monoclinic GdI2Br (C2/m) was studied in r²SCAN+rVV10, where its distance to the convex hull equals 18 meV per atom, its atomisation energy per atom equals 3.92 eV atom⁻¹, its ρ equals 4.93 g/cm³ and its heat of formation with spin-orbit effects included equals -1.738 eV atom⁻¹. Within r2SCAN meta-GGA, a (111)-oriented surface of cubic OsSr2H6 (Fm-3m) (Sr-terminated, with 3 H beneath, from the bulk band edges) is found to have an E_vac − E_VBM of 3.4 eV. Within r2SCAN meta-GGA, a (111)-oriented surface of Heusler SnPt2Sc (terminated by a half-occupied layer of Sn, with Pt beneath) is found to have a workfunction of 4.7 eV. The Be self-interstitial (Be_i) in tetragonal Be2Na4K2O5 (P42/mnm) (in the growth environment that most promotes this defect) was studied in r²SCAN with HSE06 band edges (remark: further charges may be stable), where its ΔE_f(q = +2) with the Fermi energy at the VBM equals -1.81 eV, its ΔE_f(q = +1) with the Fermi energy at the VBM equals 1.11 eV and its ΔE_f(q = 0) with the Fermi energy at the VBM equals 4.99 eV. Within HSE06 hybrid DFT, Si on Hf's site in HfZrO4 (Pc) (an ordered alloy) (remark: some electrons of Si_Hf(-2) may be the host's own; shallow levels aren't counted) is found to have a min. stable charge state of -2 e. Within r2SCAN meta-GGA, the Hf–vacancy complex (Hf_Y–V_O) in cubic Y2O3 (Ia-3) is found to have a lowest total energy found for defects 4.0 Å apart minus that of the nearest pair in the +3 charge state of 0.11 eV, a lowest total energy found for defects 4.22 Å apart minus that of the nearest pair in the +3 charge state of 0.03 eV, a lowest total energy found for defects 4.47 Å apart minus that of the nearest pair in the +3 charge state of -0.04 eV, a lowest total energy found for defects 4.49 Å apart minus that of the nearest pair in the +3 charge state of -0.03 eV, a lowest total energy found for defects 4.5 Å apart minus that of the nearest pair in the +3 charge state of 0.08 eV and a lowest total energy found for defects 4.51 Å apart minus that of the nearest pair in the +3 charge state of 0.08 eV. F on O's site in Bi4Ge3O12 (I-43d) was studied in HSE06 hybrid DFT (remark: further charges may be stable), where its (+/-) thermodynamic transition level above the valence band edge equals 3.22 eV and its (+/-) thermodynamic transition level below the conduction band edge equals 1.74 eV. A random substitutional alloy of V3Si0.75Ga0.25 (Pm-3n) was studied in r2SCAN meta-GGA, where its mean absolute spin magnetic moment within V atomic spheres equals 0.36 μB. Within r2SCAN meta-GGA, a (001)-oriented surface of tetragonal RuMo2Ti2 (I4/mmm) (terminated by a half-occupied layer of Ru, with Ti beneath) is found to have a surface energy of 2.9 J m-2. russellite WBi2O6 was studied in r²SCAN with HSE06 band edges, where its p-type limit of E_F − E_V equals 1.35 eV. A (11-1)-oriented surface of monoclinic AlAgTeS (Cc) (Te-terminated, with Al beneath, from the bulk band edges) was studied in r²SCAN+rVV10, where its CBM depth below vacuum equals 3.9 eV. Within r2SCAN meta-GGA, a (001)-oriented surface of tetragonal PtPdCaGe2 (P4/nmm) (Ge-terminated, with 2 Pd beneath and, on the other side, Ca-terminated, with Pt beneath) is found to have an avg. surface energy γ_s of 1.12 J m-2 and a mean tensile surface stress τ (in-plane average) of -0.4 N/m.